Ba2MnFeO6 (R-3m); r²SCAN+U; computed E_g^dir 1.36 eV
Rb3Pd4F12 (P4/mmm); PBEsol; max. atomic moment 0.49 μB; μ_0M_s 0.00 T; magnitude of the spin polarisation P at the Fermi energy 0.0 %; energetic preference for ferromagnetism over the lowest-lying alternative ordering -10 meV per magnetic atom
Cr2O3F (No. 1); r²SCAN+U; max. atomic moment 2.28 μB; energetic preference for ferromagnetism over the lowest-lying alternative ordering 15 meV per magnetic atom
BaPt(BO3)2 (R-3), no spin; r²SCAN+U; density 5.97 g/cm^3